Formula	Space group	Functional	Interband contribution to ε2 at 0.5 eV	Interband contribution to ε2 at 0.75 eV	Interband contribution to ε2 at 1 eV	Interband contribution to ε2 at 1.25 eV	Interband contribution to ε2 at 1.5 eV	Interband contribution to ε2 at 2 eV
LaAuGa2	Cmcm	r2SCAN meta-GGA	23	26	58	39	28	28